At the transition-state theory on r2SCAN+rVV10 level, PCl3 adsorbed on methylated amorphous SiO2 with 2.8 Si-CH3/nm² and 1.4 OH/nm² (model of SiOCH) (surface cell area 1.45 nm²) (remark: not checked against measurements; one patch of a glass that a learned potential made; the slab may have a lower form) shows an Arrhenius activation energy of molecular desorption at 250 °C of 0.39 eV, a log10 of the desorption prefactor of the molecularly adsorbed species in s⁻¹ at 250 °C of 16.1, a log10 k_des (k_des in s⁻¹) for desorption of the intact molecule at 150 °C of 11.4, a log10 k_des (k_des in s⁻¹) for desorption of the intact molecule at 250 °C of 12.3 and a log10 k_des (k_des in s⁻¹) for desorption of the intact molecule at 350 °C of 12.9. At the transition-state theory on HSE06-D3(BJ)//r2SCAN+rVV10 level, bis(cyclopentadienyl)dihydridomolybdenum adsorbed on a full inhibitor layer of acetic acid (bound by AcOH + OH* → C2H3O2* + H2O; 5.4 per nm²), less one molecule per cell, on OH-terminated amorphous Al2O3 (7.2 OH nm⁻²) (surface cell area 1.11 nm²) (remark: not checked against measurements; one patch of a glass that a learned potential made; the reference layer relaxed to a lower form; the slab has a lower form; with estimated vibrations) shows an Arrhenius activation energy of molecular desorption at 250 °C of 0.74 eV, a log10 k_des (k_des in s⁻¹) for desorption of the intact molecule at 150 °C of 8.2, a log10 k_des (k_des in s⁻¹) for desorption of the intact molecule at 250 °C of 9.9 and a log10 k_des (k_des in s⁻¹) for desorption of the intact molecule at 350 °C of 11.0. According to transition-state theory on r2SCAN+rVV10, TaCl5 adsorbed on a full inhibitor layer of aniline (bound by aniline → C6H6N* + ½ H2; 2.6 per nm²), less one molecule per cell, on clean molybdenum (110) surface (surface cell area 1.54 nm²) (remark: not checked against measurements; with estimated vibrations) has an Arrhenius activation energy of molecular desorption at 400 °C of 3.74 eV, a log10 of the desorption prefactor of the molecularly adsorbed species in s⁻¹ at 400 °C of 17.6, a log10 k_des (k_des in s⁻¹) for desorption of the intact molecule at 250 °C of -18.4, a log10 k_des (k_des in s⁻¹) for desorption of the intact molecule at 400 °C of -10.3 and a log10 k_des (k_des in s⁻¹) for desorption of the intact molecule at 550 °C of -5.3. According to transition-state theory on rev-vdW-DF2//r2SCAN+rVV10, MoO2Cl2 adsorbed on a full inhibitor layer of (dimethylamino)trimethylsilane (bound by SiMe3(NMe2) + H* → SiC3H9* + C2H7N; 2.5 per nm²), less one molecule per cell, on amorphous HfO2 with 6.7 OH per nm² (1.19 nm² cell) (remark: not checked against measurements; one patch of a glass that a learned potential made; with estimated vibrations) has an Arrhenius activation energy of molecular desorption at 400 °C of 1.19 eV, a log10 k_des (k_des in s⁻¹) for desorption of the intact molecule at 250 °C of 7.2, a log10 k_des (k_des in s⁻¹) for desorption of the intact molecule at 400 °C of 9.8 and a log10 k_des (k_des in s⁻¹) for desorption of the intact molecule at 550 °C of 11.4. According to transition-state theory on r2SCAN+rVV10, MoCl5 adsorbed on a full inhibitor layer of (dimethylamino)trimethylsilane (bound by SiMe3(NMe2) → SiC5H14N* + ½ H2; 1.9 per nm²), less one molecule per cell, on clean ruthenium (0001) surface (surface cell area 1.57 nm²) (remark: not checked against measurements; with estimated vibrations) has an Arrhenius activation energy of molecular desorption at 400 °C of 6.06 eV, a log10 of the desorption prefactor of the molecularly adsorbed species in s⁻¹ at 400 °C of 18.6, a log10 k_des (k_des in s⁻¹) for desorption of the intact molecule at 250 °C of -39.8, a log10 k_des (k_des in s⁻¹) for desorption of the intact molecule at 400 °C of -26.8 and a log10 k_des (k_des in s⁻¹) for desorption of the intact molecule at 550 °C of -18.5. According to transition-state theory on r2SCAN+rVV10, iodoethane adsorbed on a-Si3N4 slab terminated by NH2 (4.3 nm⁻²) and NH (4.3 nm⁻²) (surface cell area 1.16 nm²) (remark: not checked against measurements; one patch of a glass that a learned potential made; the slab has a lower form) has an Arrhenius activation energy of molecular desorption at 250 °C of 0.49 eV, a log10 of the desorption prefactor of the molecularly adsorbed species in s⁻¹ at 250 °C of 16.4, a log10 k_des (k_des in s⁻¹) for desorption of the intact molecule at 150 °C of 10.5, a log10 k_des (k_des in s⁻¹) for desorption of the intact molecule at 250 °C of 11.7, a log10 k_des (k_des in s⁻¹) for desorption of the intact molecule at 350 °C of 12.4 and a log10 k_des (k_des in s⁻¹) for desorption of the intact molecule at 450 °C of 12.9. According to transition-state theory on optB88-vdW//r2SCAN+rVV10, tetrakis(dimethylamido)hafnium adsorbed on a full inhibitor layer of chlorotrimethylsilane (bound by SiMe3Cl → SiC3H9* + Cl*; 2.0 per nm²), less one molecule per cell, on clean tungsten (110) surface (surface cell area 1.48 nm²) (remark: not checked against measurements; the inhibitors move aside, over an unknown barrier; with estimated vibrations) has an Arrhenius activation energy of molecular desorption at 250 °C of 2.30 eV, a log10 k_des (k_des in s⁻¹) for desorption of the intact molecule at 150 °C of -3.8, a log10 k_des (k_des in s⁻¹) for desorption of the intact molecule at 250 °C of 1.5 and a log10 k_des (k_des in s⁻¹) for desorption of the intact molecule at 350 °C of 5.0. At the transition-state theory on optB88-vdW//r2SCAN+rVV10 level, HfCl4 adsorbed on a full inhibitor layer of aniline (bound by aniline + OH* → C6H6N* + H2O; 3.6 per nm²) on wurtzite CoO(0001) with 5.7 bridging OH per nm² (a model of cobalt's native oxide) (1.40 nm² cell) (remark: not checked against measurements; this method nearly closes the oxide's gap; with estimated vibrations) shows an Arrhenius activation energy of molecular desorption at 250 °C of 2.51 eV, a log10 k_des (k_des in s⁻¹) for desorption of the intact molecule at 150 °C of -12.0, a log10 k_des (k_des in s⁻¹) for desorption of the intact molecule at 250 °C of -6.3 and a log10 k_des (k_des in s⁻¹) for desorption of the intact molecule at 350 °C of -2.4. At the transition-state theory on optB88-vdW//r2SCAN+rVV10 level, (cyclopentadienyl)tris(dimethylamido)hafnium adsorbed on a full inhibitor layer of 3-hexyne (bound by hexyne → C6H9* + ½ H2; 2.7 per nm²) on clean copper (111) surface (surface cell area 1.48 nm²) (remark: not checked against measurements; the inhibitors move aside, over an unknown barrier; with estimated vibrations) shows an Arrhenius activation energy of molecular desorption at 250 °C of 0.96 eV, a log10 k_des (k_des in s⁻¹) for desorption of the intact molecule at 150 °C of 7.6, a log10 k_des (k_des in s⁻¹) for desorption of the intact molecule at 250 °C of 9.8 and a log10 k_des (k_des in s⁻¹) for desorption of the intact molecule at 350 °C of 11.3. According to transition-state theory on HSE06-D3(BJ)//r2SCAN+rVV10, HfCl4 adsorbed on a full inhibitor layer of aniline (bound by aniline + OH* → C6H6N* + H2O; 4.2 per nm²), less one molecule per cell, on native copper oxide modeled as Cu2O(100) with 5.6 bridging OH nm⁻² (surface cell area 1.43 nm²) (remark: not checked against measurements; with estimated vibrations) has an Arrhenius activation energy of molecular desorption at 250 °C of 1.41 eV, a log10 k_des (k_des in s⁻¹) for desorption of the intact molecule at 150 °C of 0.5, a log10 k_des (k_des in s⁻¹) for desorption of the intact molecule at 250 °C of 3.7 and a log10 k_des (k_des in s⁻¹) for desorption of the intact molecule at 350 °C of 5.8. At the transition-state theory on rev-vdW-DF2//r2SCAN+rVV10 level, H2O adsorbed on a full inhibitor layer of acetic acid (bound by AcOH + OH* → C2H3O2* + H2O; 4.1 per nm²) on OH-terminated amorphous TiO2 (4.1 OH nm⁻²) (surface cell area 1.46 nm²) (remark: r2SCAN+rVV10 missed its lab check on layers' densities and losses; includes a rearrangement of the surface; one patch of a glass that a learned potential made) shows an Arrhenius activation energy of molecular desorption at 250 °C of 0.62 eV, a log10 k_des (k_des in s⁻¹) for desorption of the intact molecule at 150 °C of 10.0, a log10 k_des (k_des in s⁻¹) for desorption of the intact molecule at 250 °C of 11.4, a log10 k_des (k_des in s⁻¹) for desorption of the intact molecule at 350 °C of 12.4 and a log10 k_des (k_des in s⁻¹) for desorption of the intact molecule at 450 °C of 13.0. According to transition-state theory on r2SCAN+rVV10, butylphosphonic acid adsorbed on OH-terminated amorphous Ta2O5 (4.7 OH nm⁻²) (surface cell area 1.27 nm²) (remark: not checked against measurements; one patch of a glass that a learned potential made; the slab has a lower form) has an Arrhenius activation energy of molecular desorption at 250 °C of 2.22 eV, a log10 of the desorption prefactor of the molecularly adsorbed species in s⁻¹ at 250 °C of 21.0, a log10 k_des (k_des in s⁻¹) for desorption of the intact molecule at 150 °C of -5.4, a log10 k_des (k_des in s⁻¹) for desorption of the intact molecule at 250 °C of -0.3, a log10 k_des (k_des in s⁻¹) for desorption of the intact molecule at 350 °C of 3.1 and a log10 k_des (k_des in s⁻¹) for desorption of the intact molecule at 450 °C of 5.6. At the transition-state theory on optB88-vdW//r2SCAN+rVV10 level, SiH3Cl adsorbed on amorphous Si2N2O (1.7 NH2/nm², 3.4 OH/nm², 3.4 NH/nm²) (surface cell area 1.18 nm²) (remark: not checked against measurements; one patch of a glass that a learned potential made; the slab has a lower form) shows an Arrhenius activation energy of molecular desorption at 250 °C of 0.39 eV, a log10 k_des (k_des in s⁻¹) for desorption of the intact molecule at 150 °C of 11.1, a log10 k_des (k_des in s⁻¹) for desorption of the intact molecule at 250 °C of 12.0, a log10 k_des (k_des in s⁻¹) for desorption of the intact molecule at 350 °C of 12.6 and a log10 k_des (k_des in s⁻¹) for desorption of the intact molecule at 450 °C of 13.0. At the transition-state theory on rev-vdW-DF2//r2SCAN+rVV10 level, 3-hexyne adsorbed on clean platinum (111) surface (surface cell area 1.07 nm²) (remark: this method missed its lab check on desorption; its electronic state is in doubt) shows an Arrhenius activation energy of molecular desorption at 250 °C of 2.79 eV, a log10 k_des (k_des in s⁻¹) for desorption of the intact molecule at 150 °C of -14.4, a log10 k_des (k_des in s⁻¹) for desorption of the intact molecule at 250 °C of -8.0, a log10 k_des (k_des in s⁻¹) for desorption of the intact molecule at 350 °C of -3.7 and a log10 k_des (k_des in s⁻¹) for desorption of the intact molecule at 450 °C of -0.6. At the transition-state theory on r2SCAN+rVV10 level, bis(cyclopentadienyl)ruthenium adsorbed on a full inhibitor layer of pyridine (bound by pyridine → C5H4N* + ½ H2; 4.5 per nm²), less one molecule per cell, on clean (100)-oriented TiN surface (surface cell area 1.78 nm²) (remark: not checked against measurements; with estimated vibrations) shows an Arrhenius activation energy of molecular desorption at 250 °C of 0.49 eV, a log10 of the desorption prefactor of the molecularly adsorbed species in s⁻¹ at 250 °C of 16.3, a log10 k_des (k_des in s⁻¹) for desorption of the intact molecule at 150 °C of 10.5, a log10 k_des (k_des in s⁻¹) for desorption of the intact molecule at 250 °C of 11.6 and a log10 k_des (k_des in s⁻¹) for desorption of the intact molecule at 350 °C of 12.4.